Simulation summary

| compound | symmetry | theory | density of states within about 0.4 eV of the Fermi level [states/eV per atom] |
|---|---|---|---|
| cubic HfRhCuZn | F-43m, no. 216 | HSE06 | 0.518 |